## Fe-Co-Al compound FeCo<sub>4</sub>Al<sub>3</sub> in #123
PBEsol+SOC results
density of states within about 0.2 eV of the Fermi energy: 0.443 states/eV per atom
maximum atom-resolved spin moment: 2.760 Bohr magnetons
magnitude of the largest atomic orbital magnetic moment: 0.051 Bohr magnetons

## Mn<sub>5</sub>SSe<sub>3</sub>Te in #160
SevenNet-l3i5 (machine-learned potential) results
remark: not the ground state
bulk modulus B: 52 GPa

## BaCdOSe in P63mc, +1.5% biaxial strain in the (0001) plane
DFT (PBEsol) results
minimum optical phonon frequency ω<sub>min</sub> at the Γ point (imaginary modes negative): 40.51 cm-1
mean high-frequency relative permittivity: 5.766
directionally averaged long-wavelength refractive index: 2.401
refractive index difference n<sub>e</sub> − n<sub>o</sub>: -0.302

## BeMg<sub>3</sub>Se<sub>4</sub> (beryllium magnesium selenide) in #121
PBEsol+D3(BJ) results
average electron effective mass: 0.19 m_e